Simulation summary

## zinc-blende InP (space group F-43m), interstitial F, charge -1
PBEsol (partly with r2SCAN force constants) + T-matrix results
remark: not checked against measurements; the defect's scattering is probably a little low; a charged defect's resonance can depend on the cell's size
lowest-lying phonon scattering resonance frequency, phase-shift derived, sharp or broad: 2.9 THz

## the aqueous cleavage of the B-O bond of BF2-OSi(OH)3 (a cluster model of borosilicate glass) by OH⁻ with N(CH3)4⁺, 3 further explicit waters, etchant at 1 mol/L, its parts already together, associative path
LC-ωPBE-D3(BJ)/SMD//B3LYP-D4 results
remark: this method missed its lab check
relative Gibbs energy of the pre-reactive complex (25 °C, separated reactants as zero): -23.8 kJ/mol
Gibbs free energy of the first intermediate (adduct) relative to the separated reactants at 25 °C: -115.8 kJ/mol
Gibbs free energy of TS2 (3 H transfers) relative to the separated reactants at 25 °C: -23.5 kJ/mol
Gibbs free energy of the second intermediate (adduct) relative to the separated reactants at 25 °C: -23.1 kJ/mol
relative Gibbs energy of TS3 (B-O scission, 25 °C, separated reactants = 0): -18.9 kJ/mol
free energy of the product complex with respect to the isolated reactants at 25 °C: -115.4 kJ/mol

## t-HfO₂:Eu (P42/nmc) with 18.8% Eu on the cation sublattice and 4.69% charge-compensating V_O on the O sublattice, cell and ions relaxed to zero stress, single Hf₂₆Eu₆O₆₁ SQS cell
GGA-PBEsol results
remark: not checked against measurements; the tetragonal cell is distorted, and is tetragonal only on average; nearer to cubic than to tetragonal
pseudocubic lattice parameter, shortest axis: 5.128 Å
intermediate edge length of the pseudocubic cell: 5.134 Å
longest pseudocubic lattice constant: 5.150 Å

## Pca2_1 HfO₂ (101) slab in vacuum (8 cation layers), polar axis c, Δn(O²⁻) = +1 at the positive face and −1 at the negative face per 36 Å² cell
r2SCAN+rVV10 results
remark: not checked against measurements; the bare film is only metastable
change in ionization potential relative to the bare film (from the bulk VBM, averaged over both surfaces): -0.66 eV

## amorphous mixed oxide of indium, gallium and zinc in the atomic proportions 3:1:1, Ga atom (bonded to 4 O; 2.57 Å from the defect) at interstitial H (charge +1; as a hydroxyl; nearest metals In at 2.5 Å, Ga at 2.6 Å, In at 2.7 Å, In at 2.7 Å and In at 2.7 Å)
r2SCAN meta-GGA results
remark: such values missed their lab check; a learned potential made the glass
⁷¹Ga C_Q: -10.4 MHz
quadrupole asymmetry parameter η: 0.06

## amorphous mixed oxide of indium, gallium and zinc in the atomic proportions 2:1:3, In atom (bonded to 5 O at 2.06 to 2.28 Å), defect-free quenched configuration #4
r2SCAN meta-GGA results
remark: such values missed their lab check, which had only other elements; a learned potential made the glass
¹¹⁵In quadrupolar coupling constant C_Q: -136 MHz
quadrupole asymmetry parameter η: 0.66

## ferroelectric o-phase (Pca21) ZrO₂ (111) layer between two grounded Ru (0001) contacts, 6 cation planes thick, hcp Ru strained to fit the film, abrupt single-domain model, polarization counted from cubic fluorite, with 1/2 O added for each outermost cation at its top interface, polarized away from the top interface
r2SCAN+rVV10 results
remark: the same calculation in HSE06 missed its lab check
electron injection barrier at the electrode from which the polarization points away: 2.12 eV
electron Schottky barrier height with polarization pointing toward the interface: 1.90 eV
depth of the valence-band maximum below the electrode Fermi level (P away from the interface): 2.26 eV
φBp at the interface where P points from the film into the electrode: 2.47 eV

## SiH3(NMe2) adsorbed on fluorinated bixbyite Y2O3(111), with 9.3 F per nm², adsorbed without dissociation, 0.52/nm²
r2SCAN+rVV10 results
remark: one of several forms of this termination
net Bader charge of the adsorbate: 0.09 e
adsorbate-induced shift of the vacuum level: 0.19 eV

## a-Ga-Zn-O (cation ratio Ga:Zn = 1:5), Zn atom (bonded to 4 O; 3.84 Å from the defect) at an O vacancy (charge 0; the missing O was bonded to 1 Ga and 2 Zn; nearest metals Zn at 1.6 Å, Zn at 1.6 Å, Ga at 2.4 Å, Zn at 2.7 Å and Zn at 2.8 Å)
LAK on r2SCAN geometries results
remark: such values missed their lab check; a learned potential made the glass
⁶⁷Zn NQCC (C_Q): 14.5 MHz

## H loss from Si₃H₈* to give SiH₃SiHSiH₃* and H* on the Si-terminated (112) facet of tetragonal-phase MoSi₂ already carrying 5.6 I adatoms per nm², A = 1.24 nm²
rev-vdW-DF2 results
remark: the barrier may be far too high, as the path may not begin at the reactant's lowest pose; the surface itself rearranges; the layer rearranges into a higher form than its reference, and a lower one may exist; the search may have missed a lower arrangement of the layer
silicon-hydrogen distance in the activated complex (bond being broken): 1.95 Å
magnitude of the TS imaginary frequency with the slab atoms held fixed: 450 cm-1
Bader charge on the adsorbate in the transition state (net): -0.28 e
ZPE correction to Ea,fwd: -0.11 eV

## polar orthorhombic (Pca21) Hf0.5Zr0.5O2 with Y on 6.25% of the cation sites and Ta on 6.25% of the cation sites, (001) film at -2% biaxial strain, one quasi-random Hf14Zr14Y2Ta2O64 cell, uniform polarization reversal with oxygen crossing the cation planes, through Pbcm
r2SCAN+rVV10 results
remark: not checked against measurements
ferroelectric switching barrier: 126.9 meV per formula unit
end-point energy difference of the switching path (final minus initial) at fixed dopant arrangement: -0.1 meV per formula unit
spontaneous polarization Ps (half the switched charge along c): 66.1 μC/cm2

## uncovered (0001) face of cobalt, C atom (in CH3; bonded to 3 H, and to 3 Co of the surface) of the adsorbed product of the step OMe* → O* + CH3* (earlier: OMe is adsorbed alone), areal coverage of 1.19 per square nanometer
r2SCAN ΔSCF on r2SCAN+rVV10 geometries results
remark: not checked against measurements; the product may have lower forms
core-level C 1s binding-energy shift (relative to C bonded to 3 H and O in gaseous MeOH, after adding the adsorbate-free surface's work function): -3.94 eV
initial-state part of the C 1s shift (relative to C bonded to 3 H and O in gaseous MeOH, after adding the adsorbate-free surface's work function): 0.13 eV
final-state (screening) part of the C 1s shift (relative to C bonded to 3 H and O in gaseous MeOH, after adding the adsorbate-free surface's work function): -4.07 eV